Simulation summary

PBEsol run on HfNbS8Sn2 [C2/m, monoclinic] finished: density of states N(E) averaged over approximately E_F ± 0.4 eV = 0.291 states/eV per atom
r2SCAN run on La3Ni2S6 [I4/mmm, tetragonal], +2.4% equibiaxial strain in (001) finished: density of states N(E) averaged over approximately E_F ± 0.4 eV = 0.479 states/eV per atom, energy relative to the unstrained structure = 14.04 meV per atom, average in-plane stress (tensile positive) = 4.061 GPa
r2SCAN run on Ni8PSb2 [C2/m, monoclinic] finished: density of states N(E) averaged over approximately E_F ± 0.4 eV = 0.582 states/eV per atom
HSE06 run on Ni4AgPdSn8 [C2/m], -3% biaxial strain in the (001) plane, other dimensions held finished: density of states N(E) averaged over approximately E_F ± 0.4 eV = 0.250 states/eV per atom, energy relative to the unstrained structure = 28.14 meV per atom, average in-plane stress (tensile positive) = -8.350 GPa